substitutional Co on the Mo site in freestanding 2H-MoS2 monolayer was studied in rev-vdW-DF2 (remark: a lower bound, as the guest's own compounds aren't counted; not checked against measurements), where its E_f(q = 0), Mo-rich, μ_Co = μ(hcp Co) equals 4.04 eV and its E_f(q = 0), S-rich, μ_Co = μ(hcp Co) equals 1.36 eV.
Zn on Mo's site in free-standing monolayer 2H-MoTe2 was studied in r2SCAN+rVV10 (remark: a lower bound, as the guest's own compounds aren't counted; not checked against measurements), where its E_f(q = 0), Mo-rich, μ_Zn = μ(hcp Zn) equals 3.18 eV and its E_f(q = 0), Te-rich, μ_Zn = μ(hcp Zn) equals 2.52 eV.
W_ad on free-standing ML 2H-WSe2 was studied in r2SCAN+rVV10 (remark: the same atoms are lower as another defect; not checked against measurements), where its neutral defect formation energy referenced to bcc W equals 6.44 eV, its energy of formation when neutral, tungsten-rich environment equals 6.44 eV and its energy of formation when neutral, selenium-rich environment equals 8.07 eV.
Fe on Hf's site in free-standing monolayer 1T-HfS2 was studied in rev-vdW-DF2 (remark: a lower bound, as the guest's own compounds aren't counted; not checked against measurements), where its neutral defect formation energy (Hf-rich, Fe from bcc Fe) equals 4.85 eV and its neutral defect formation energy (S-rich, Fe from bcc Fe) equals 0.14 eV.
substitutional F on the Se site in freestanding 2H-MoSe2 monolayer was studied in rev-vdW-DF2 (remark: a lower bound, as the guest's own compounds aren't counted; not checked against measurements), where its neutral defect formation energy (Mo-rich, F from F2 gas) equals -1.60 eV and its neutral defect formation energy (Se-rich, F from F2 gas) equals -0.67 eV.
Within r2SCAN+rVV10, substitutional Co on the S site in freestanding 2H-WS2 monolayer (remark: a lower bound, as the guest's own compounds aren't counted; not checked against measurements) is found to have an E_f(q = 0), W-rich, μ_Co = μ(hcp Co) of 3.03 eV and an E_f(q = 0), S-rich, μ_Co = μ(hcp Co) of 4.30 eV.
Ir on Pt's site beside a vacancy of S in free-standing monolayer 1T-PtS2 was studied in r2SCAN+rVV10 (remark: not checked against measurements), where its formation energy when neutral (from fcc Ir, fcc Pt and α-S) equals 2.51 eV.
an adatom of W on free-standing monolayer h-BN was studied in rev-vdW-DF2 (remark: not checked against measurements), where its neutral defect formation energy referenced to bcc W equals 8.38 eV.
Within r2SCAN+rVV10, Au_Se defect in a free-standing 1T-PtSe2 monolayer (remark: depends on the cell's size; a lower bound, as the guest's own compounds aren't counted; not checked against measurements) is found to have a neutral dopant formation energy in Pt-rich conditions with fcc Au as the dopant reference of 1.71 eV and a neutral dopant formation energy in Se-rich conditions with fcc Au as the dopant reference of 2.24 eV.
Within HSE06 hybrid DFT, Janus 2H MoSSe monolayer (no substrate) with substitutional Ta_Mo (remark: not checked against measurements) is found to have a zero-charge formation energy from bcc Ta and bcc Mo metals of -0.36 eV.
Within HSE06 hybrid DFT, an adatom of H on the S face on free-standing monolayer WSSe (Janus 2H) (remark: the same atoms are lower as another defect; not checked against measurements) is found to have a defect formation energy in the neutral charge state, with the chemical potential set by H2 gas of 1.88 eV.
Within HSE06 hybrid DFT, (CO)_Se in free-standing monolayer InSe (remark: the same atoms are lower as another defect; not checked against measurements) is found to have a formation energy when neutral (from graphite, O2 gas and solid Se) of 2.05 eV.